[DFT (r2SCAN)] A15 Ti3Ir (space group No. 223), point defect Zn_{Ti}, 16.7% Zn doping: density of states within about 0.4 eV of the Fermi energy = 0.996 states/eV per atom
[optB88-vdW] ScTe (space group No. 194), point defect Ta_{Sc}, site fraction 1/16: density of states within about 0.4 eV of the Fermi energy = 0.752 states/eV per atom
[DFT-PBEsol] Ru5Si3 (space group Pbam): density of states within about 0.4 eV of the Fermi energy = 0.785 states/eV per atom
[MS2] omega-WB2, point defect Bi_{W}, 25% Bi doping: density of states within about 0.4 eV of the Fermi energy = 0.238 states/eV per atom
[rev-vdW-DF2] TiMoTe4 (space group No. 164): density of states within about 0.4 eV of the Fermi energy = 0.425 states/eV per atom
[r2SCAN+rVV10] SrScSb (space group No. 129), neutral point defect Sr_{i}, supercell of 24 atoms: density of states within about 0.4 eV of the Fermi energy = 0.930 states/eV per atom
[TASK] HfNi2B2 (space group No. 139), point defect Ti_{Hf}, site fraction 1/5: density of states within about 0.4 eV of the Fermi energy = 0.493 states/eV per atom
[AM05] modified-fluorite RuO2, point defect N_{O}, site fraction 1/32: density of states within about 0.4 eV of the Fermi energy = 0.583 states/eV per atom
[N12] Ti4Ag5Au (space group No. 38): density of states within about 0.4 eV of the Fermi energy = 1.170 states/eV per atom, spin polarization P close to the Fermi level = 2.93 %, largest single-site spin moment (m_max) = 0.381 μB
[optB88-vdW] RbAgF3 (space group I4/mcm), O substituting for F (site 2 of 2), 16.7% O: density of states within about 0.4 eV of the Fermi energy = 0.359 states/eV per atom
[DFT-PBEsol] AuCu2GaTe4 (space group I-42m), neutral Ga interstitial, 32-atom cell: density of states within about 0.4 eV of the Fermi energy = 0.430 states/eV per atom
[DFT-PBEsol] Y2MnNi3Ga4 (space group No. 115): density of states within about 0.4 eV of the Fermi energy = 0.683 states/eV per atom, spin polarization P close to the Fermi level = -10.54 %, largest single-site spin moment (m_max) = 2.738 μB